First-principles data

With DFT (PBE), we obtain for neutral oxygen in an interstitial position in ordered Sc0.6In0.4N (C2/m, #12) (relative to the pure elements, supercell of 30 atoms) (remark: doubtful: it includes the strain energy of another functional's geometry) an E_form of 1.23 eV.

With DFT (PBE), we obtain for a neutral germanium vacancy in CaAl2CGe (P3m1, #156) (relative to the pure elements, supercell of 30 atoms) an E_form of 1.10 eV.

With DFT (PBEsol), we obtain for a neutral manganese vacancy in MnB2 (P6/mmm, #191) (24-atom host supercell, B-rich regime) an E_form of 0.49 eV.

With PW91, we obtain for a neutral Co-on-Cl antisite in a sheet of CoCl2 (36-atom cell, Cl-rich) (remark: doubtful: it includes the strain energy of another functional's geometry) an E_form of 6.07 eV.

Calculations on a neutral bismuth vacancy in BiSbO4 (Cmmm, #65) (relative to the pure elements, supercell of 24 atoms) with DFT (r2SCAN) (remark: doubtful) yield an E_form of 5.53 eV.

With DFT (PBEsol), we obtain for a neutral Cu vacancy in Pd3Cu (I4/mmm) (32-atom cell, Cu-rich) an E_form of 1.60 eV.

Calculations on a neutral Si vacancy in Si2N2O (Cmc21) (30-atom cell, from the pure elements) with DFT (r2SCAN) yield an E_form of 13.05 eV.

Calculations on a neutral nitrogen vacancy in Mg2AlN2I (I-4m2, #119) (relative to the pure elements, supercell of 30 atoms) with PET-OMat-S (machine-learned potential) yield an E_form of 2.82 eV.

With DFT-LDA, we obtain for a neutral Si-on-Hf antisite in HfSiO4 (I41/amd) (36-atom cell, from the pure elements) (remark: doubtful: it includes the strain energy of another functional's geometry) an E_form of 7.36 eV.

With MACE-MPA-0 (machine-learned potential), we obtain for a neutral tin-on-silicon antisite defect in ordered Sn0.5Si0.5O2 (P2_1, #4) (relative to the pure elements, supercell of 24 atoms) an E_form of 4.56 eV.

With PET-MAD-S 1.6 (machine-learned potential), we obtain for a neutral tellurium-on-sulfur antisite defect in ordered ZnTe0.5Se0.25S0.25 (P-42m, #111) (relative to the pure elements, supercell of 32 atoms) an E_form of 0.67 eV.

Calculations on a neutral sulfur vacancy in stannite-type Cu2ZnSnS4 (relative to the pure elements, supercell of 32 atoms) with MACE-MPA-0+D3(BJ) (machine-learned potential) yield an E_form of 2.08 eV.

Calculations on a neutral indium vacancy in ordered In0.5GaAl0.5O3 (R3, #146) (relative to the pure elements, supercell of 40 atoms) with DFT (PBEsol) (remark: doubtful: it includes the strain energy of another functional's geometry) yield an E_form of 8.44 eV.

With DFT-LDA, we obtain for a neutral N vacancy in Hf5CN4 (I4/m) (30-atom cell, from the pure elements) (remark: doubtful: it includes the strain energy of another functional's geometry) an E_form of 4.63 eV.

With PBEsol+D3, we obtain for a neutral nitrogen vacancy (next to 3 Si) in ordered Ge0.5Si2.5N4 (I-4, #82) (relative to the pure elements, supercell of 28 atoms) (remark: doubtful: it includes the strain energy of another functional's geometry) an E_form of 5.69 eV.

Calculations on a neutral oxygen vacancy (next to 1 Ga and 3 In) in ScInGa2O6 (P3m1, #156) (relative to the pure elements, supercell of 30 atoms) with rSCAN (remark: doubtful: it includes the strain energy of another functional's geometry) yield an E_form of 4.86 eV.

Calculations on a neutral Te vacancy in rock-salt PbTe (Fm-3m) (32-atom cell, Pb-rich) with DFT (PBEsol) yield an E_form of 1.29 eV.

With PBE+D3(BJ), we obtain for a neutral cesium vacancy in cubic CsO4Cl (F-43m, #216) (relative to the pure elements, supercell of 24 atoms) (remark: doubtful: it includes the strain energy of another functional's geometry) an E_form of 6.17 eV.

Calculations on a neutral cobalt vacancy (site 2 of 2) in ordered Ta0.5Nb0.5Co3 (P-6m2, #187) (relative to the pure elements, supercell of 24 atoms) with DFT (PBE) (remark: doubtful: it includes the strain energy of another functional's geometry) yield an E_form of 1.71 eV.

Calculations on a neutral phosphorus-on-selenium antisite defect (4-fold site) in NaPSe2 (C2/m, #12) (relative to the pure elements, supercell of 32 atoms) with RPBE (remark: doubtful: it includes the strain energy of another functional's geometry) yield an E_form of 0.87 eV.

With r²SCAN+SOC, we obtain for a neutral carbon vacancy in ThAl4C4 (I4/m, #87) (relative to the pure elements, supercell of 27 atoms) (remark: doubtful: it includes the strain energy of another functional's geometry) an E_form of 1.81 eV.

In experiments on Te (P3121), the vacancy formation energy is 0.8 eV (single crystal, approximate, from quenched-in acceptor concentration attributed to vacancies, quenching). With PET-MAD-S 1.6 (machine-learned potential), we obtain for the neutral vacancy in trigonal Te (relative to the pure elements, supercell of 27 atoms) an E_form of 0.92 eV.

With DFT (PBE), we obtain for a neutral silicon vacancy in Co2HfSi2 (I4/mmm, #139) (-1.5% biaxial strain in the (001) plane of the ordered structure, 25-atom supercell, referenced to the pure elements) an E_form of 3.27 eV.

With PW91, we obtain for a neutral scandium vacancy in In2ScAlO6 (P-6m2, #187) (relative to the pure elements, supercell of 40 atoms) (remark: doubtful: it includes the strain energy of another functional's geometry) an E_form of 12.95 eV.

Calculations on a neutral Cu vacancy (8-fold site) in CaCu5-type YCu5 (P6/mmm) (36-atom cell, Cu-rich) with DFT (PBEsol) yield an E_form of 1.30 eV.

With DFT (PBEsol), we obtain for a neutral tungsten vacancy in WReO6 (P4/mmm, #123) (relative to the pure elements, supercell of 32 atoms) an E_form of 15.68 eV.

With SevenNet-l3i5 (machine-learned potential), we obtain for a neutral As vacancy in Nb2AsP (Imm2) (under -0.75% of biaxial strain in the (001) plane ({001} on the underlying tetragonal axes), 36-atom cell, from the pure elements) an E_form of 2.94 eV.

With MACE-MPA-0 (machine-learned potential), we obtain for a neutral magnesium vacancy in wurtzite MgO (48-atom host supercell, O-rich regime) an E_form of 1.21 eV.

With PET-OMat-S (machine-learned potential), we obtain for a neutral In vacancy in InN (F-43m) (32-atom cell, In-rich) an E_form of 6.09 eV.

With DFT (r2SCAN), we obtain for a neutral arsenic vacancy (next to 1 Ga and 3 In) in InGa5As2Sb4 (P3m1, #156) (relative to the pure elements, supercell of 36 atoms) (remark: doubtful) an E_form of 2.69 eV.

With DFT (PBE), we obtain for a neutral Bi-on-As antisite in BiInAsSb (R3m) (28-atom cell, from the pure elements) (remark: doubtful: it includes the strain energy of another functional's geometry) an E_form of 0.25 eV.

Calculations on a neutral silicon vacancy (site 1 of 2) in ordered Hf0.5Zr0.5SiO4 (I-4, #82) (relative to the pure elements, supercell of 24 atoms) with DFT (PBE) yield an E_form of 13.25 eV.